Computed values

compound & space group & case & functional & remark & harmonic mean of the directional hole effective masses [m₀] \\
\hline
GeSnO3 & Amm2 & - & DFT (PBE) & - & 1.775 \\
Li7SbO6 & R3 & +1.2% [1-100]/[11-20] shear strain & RPBE & doubtful & 5.138 \\
SnPbSeTe & Pmn21 & at 1.5 GPa & rev-vdW-DF2 & - & 0.247 \\
rock-salt sodium bromide & - & - & DFT (PBEsol) & - & 0.948 \\